Calculated properties

Q: What does r2SCAN give for an In-for-Al substitution (In_Al) in aluminum nitride (AlN) (most stable geometry for each charge state) (remark: not checked against measurements)?
A: The minimum principal component of the elastic dipole tensor for q = 0 (positive = expansive) is 11.6 eV, the median of the three elastic dipole tensor eigenvalues for the defect with charge 0 (positive when the crystal tends to expand) is 11.6 eV and the highest principal component of the elastic dipole tensor, P_max (charge state 0, positive for expansion of the host) is 11.8 eV.

Task: estimate the HSE06 result for a B substitutional adjacent to a Zn substitutional (B_Si–Zn_Si) in silicon (Si) (most stable geometry for each charge state) (remark: the pair may not be bound).
Answer: lowest of the three principal elastic dipole components, charge -2, Fermi level pinned to the VBM (positive = lattice dilation) -10.6 eV, P2 (principal elastic dipole components ordered P1 ≤ P2 ≤ P3, positive = expansive), q = -2, EF = E_VBM -6.4 eV and most positive principal value of the elastic dipole tensor for charge state -2, Fermi level pinned at the VBM (positive for an expansive defect) -6.4 eV

Task: estimate the DD-r2SCAN result for an O interstitial adjacent to an O interstitial (O_i–O_i) in 4H-silicon carbide (most stable geometry for each charge state) (remark: not checked against measurements).
Answer: minimum principal component of the elastic dipole tensor for q = 0 (positive = expansive) 17.2 eV, median of the three elastic dipole tensor eigenvalues for the defect with charge 0 (positive when the crystal tends to expand) 17.3 eV and highest principal component of the elastic dipole tensor, P_max (charge state 0, positive for expansion of the host) 36.8 eV

Q: What does r2SCAN give for a vacancy of Si in HfSiO4 [I41/amd] (in its lowest form at each charge) (remark: the supercell may bias an open shell's anisotropy; not checked against measurements)?
A: The lowest of the three principal elastic dipole components, charge -1, Fermi level pinned to the VBM (positive = lattice dilation) is -4.0 eV, the P2 (principal elastic dipole components ordered P1 ≤ P2 ≤ P3, positive = expansive), q = -1, EF = E_VBM is 6.5 eV and the most positive principal value of the elastic dipole tensor for charge state -1, Fermi level pinned at the VBM (positive for an expansive defect) is 11.9 eV.

Task: estimate the PBEsol result for a Nb substitutional (Nb_Ti) in α-titanium (remark: this method missed its lab check).
Answer: P_min, lowest principal value of the elastic dipole tensor Pij (P > 0 for expansion) 0.5 eV, intermediate principal elastic dipole component (sign convention: positive = expansive) 0.5 eV and largest principal value of the elastic dipole tensor (positive for lattice expansion) 2.1 eV

Q: What does DD-r2SCAN give for Li on Zn's site next to Sn on In's site in InGaZnO4 [P2/m] (with its cations ordered, in its lowest form at each charge) (remark: the pair may not be bound; the supercell may bias an open shell's anisotropy; not checked against measurements)?
A: The lowest of the three principal elastic dipole components, charge +1, Fermi level pinned to the VBM (positive = lattice dilation) is -3.4 eV, the P2 (principal elastic dipole components ordered P1 ≤ P2 ≤ P3, positive = expansive), q = +1, EF = E_VBM is -2.7 eV and the most positive principal value of the elastic dipole tensor for charge state +1, Fermi level pinned at the VBM (positive for an expansive defect) is 1.7 eV.

Task: estimate the r2SCAN result for interstitial W in alpha-Al2O3 [R-3c] (in its lowest form at each charge) (remark: the supercell may bias an open shell's anisotropy; not checked against measurements).
Answer: lowest of the three principal elastic dipole components, charge +1, Fermi level pinned to the VBM (positive = lattice dilation) 27.9 eV, P2 (principal elastic dipole components ordered P1 ≤ P2 ≤ P3, positive = expansive), q = +1, EF = E_VBM 31.1 eV and most positive principal value of the elastic dipole tensor for charge state +1, Fermi level pinned at the VBM (positive for an expansive defect) 38.4 eV

Q: What does DD-r2SCAN give for W on Hf's site in HfZrO4 [Pc] (an ordered alloy, in its lowest form at each charge) (remark: the supercell may bias an open shell's anisotropy; not checked against measurements)?
A: The minimum principal component of the elastic dipole tensor for q = 0 (positive = expansive) is -4.1 eV, the median of the three elastic dipole tensor eigenvalues for the defect with charge 0 (positive when the crystal tends to expand) is -2.9 eV and the highest principal component of the elastic dipole tensor, P_max (charge state 0, positive for expansion of the host) is -2.7 eV.